Calculated properties

According to r2SCAN, Zn4MgSe5 (P3m1) has a net magnetization of 0.00 μB/atom.
According to r2SCAN, La2NbRh3Be12 (P6/mmm) has a mass per unit volume of 5.98 g/cm³, an energy relative to competing phases of 23 meV atom⁻¹, a cohesive energy (E_coh) of 4.62 eV atom⁻¹ and a DOS(E_F) of 0.26 per eV per atom.
At the r2SCAN level, the (100) facet of Pt2Zr4N (Fd-3m) shows a surface formation energy of 2.07 J/m².
According to r2SCAN, Ta5As4 (I4/m) has an E_form of -0.60 eV atom⁻¹.
At the isotropic Eliashberg theory in r2SCAN level, Mo5C2 (C2/c) shows a superconducting critical temperature T_c (isotropic Migdal–Eliashberg, r2SCAN) of 9.9 K.
At the r2SCAN level, RhNbTa2 (Fm-3m) shows a ⟨ε_2^inter⟩ (λ = 800–2500 nm) of 59.9, an average C_abs/V of a small sphere in water (λ = 700–1350 nm) of 2.8 μm² per μm³ and an average C_abs/V of a small sphere in water (λ = 400–700 nm) of 8.1 μm² per μm³.
According to r2SCAN+rVV10, AuIr9Zr6Hf4Ge2Sb8 (Cm) has an E_form of -0.99 eV atom⁻¹.
According to r2SCAN, PbBi6O12 (P-1) (temperature: 300) has a highest principal lattice thermal conductivity (LTC) at 300 K from an r2SCAN phonon BTE calculation of 1.37 W/m-K, an isotopically pure average lattice thermal conductivity at 300 K (r2SCAN, BTE) of 1.17 W/m-K, a proportion of heat-carrying phonon scattering due to four-phonon interactions in an r2SCAN BTE calculation at 300 K of 13.2 %, a r2SCAN BTE mean free path Λ_50 at 50% thermal conductivity accumulation at 300 K of 12.1 nm, a phononic thermal conductivity κ_ph parallel to the crystallographic a axis at 300 K from the BTE at the r2SCAN level of 1.19 W/m-K and a b-axis lattice thermal conductivity at 300 K from the Boltzmann transport equation with r2SCAN of 1.25 W/m-K.
According to r2SCAN+rVV10, KB4N4 (P-6m2) has a 1550 nm reflectivity contrast between light polarizations of 88 points.
According to r2SCAN, Pa3Er3Ba4Ra2O18 (C2/m) has an E_form of -3.65 eV atom⁻¹.
At the anisotropic Eliashberg theory in r2SCAN level, InMg4 (I4/m) shows an anisotropic Eliashberg T_c (r2SCAN) of 0.1 K.
At the r2SCAN level, Ag3Ge2Si3P6 (I-43m) shows a K_0 of 80 GPa.